At the HSE06 hybrid DFT level, the calcium osmium bismuth oxide Ca2OsBiO6 (R-3) shows a computed band gap of 1.6 eV.